DFT results

formula	space group	system	theory	remark	result
Nb2Au2Hg7Pb5S4	P3m1	(0001) surface, another cut	r2SCAN	-	surface energy per unit area 0.19 J/m²
Ti$_{3}$W$_{2}$Pt$_{2}$C$_{4}$	R$\bar{3}$m	-	r2SCAN	-	heat of formation -0.65 eV atom⁻¹
AgVTeO$_{5}$	P2$_{1}$/c	-	r2SCAN+rVV10	-	D$_{calc}$ 5.65 g/cm³; ΔE vs. competing phases 3 meV/atom; cohesive energy per atom 4.70 eV atom⁻¹
Al$_{4}$GeC$_{4}$	Pnnm	-	r2SCAN	-	volume per atom 11.6 Å³ per atom
K2BaGa4Si8Te24	P422	-	r2SCAN+rVV10	-	compression modulus 15 GPa
Ag$_{3}$VTe$_{4}$	P$\bar{4}$3m	(111) surface plane	r2SCAN+rVV10	may be polar	surface energy per unit area 0.48 J/m²
Hf$_{3}$GaC$_{2}$	P6$_{3}$/mmc	-	r2SCAN	-	net spin moment 0.00 Bohr magnetons per atom
GaAl$_{2}$As$_{3}$	Cc	-	HSE06	-	theoretical smallest direct band-gap energy E$_{g}$,dir 2.35 eV; theoretical fundamental gap including spin–orbit effects 1.97 eV
Li$_{2}$ThTe$_{3}$	Fddd	(101) surface plane	r2SCAN	-	surface energy per unit area 0.36 J/m²
Y$_{2}$Zr$_{4}$O$_{11}$	Cm	-	r2SCAN	-	net spin moment 0.00 Bohr magnetons per atom
TlGa$_{3}$(BO$_{3}$)$_{4}$	R32	-	r2SCAN+rVV10	-	volume per atom 9.5 Å³ per atom
ScIrO4	P21/c	-	r2SCAN	-	shear modulus μ 74 GPa; Young's modulus 196 GPa
Ti$_{9}$GeS$_{16}$	C2/m	-	r2SCAN	-	net spin moment 0.00 Bohr magnetons per atom
wurtsalt ZnZrN$_{2}$	P3m1	-	r2SCAN	-	shear modulus μ 89 GPa; Young's modulus 231 GPa
Ho3TaO7	P1	-	r2SCAN	-	heat of formation -3.74 eV atom⁻¹
NaLi$_{5}$BeTe$_{4}$	C2/c	-	optB86b-vdW	-	heat of formation -0.85 eV atom⁻¹
ErBiS$_{3}$	Pnma	-	r2SCAN+rVV10	-	compression modulus 65 GPa
NiGa$_{2}$O$_{4}$	Imma	-	r2SCAN+U+rVV10	-	maximum local moment m$_{max}$ 1.68 Bohr magnetons; magnetic polarization J 0.00 T
KTaMo$_{2}$Se$_{6}$	P$\bar{6}$2m	-	HSE06	-	theoretical VBM–CBM gap 1.35 eV
AlCrO$_{3}$	R3c	(01$\bar{1}$2) surface plane	r2SCAN	-	surface energy per unit area 1.75 J/m²
RuTaO$_{4}$	P$\bar{4}$2$_{1}$m	-	r2SCAN	-	theoretical VBM–CBM gap 0.32 eV
ScZr$_{2}$Pt$_{2}$	I4/mmm	-	r2SCAN	-	volume per atom 19.0 Å³ per atom
TaVO$_{3}$	R3c	-	r2SCAN	-	shear modulus μ 67 GPa; Young's modulus 181 GPa
BiGa(BO$_{3}$)$_{2}$	C2	-	HSE06	-	theoretical VBM–CBM gap 5.51 eV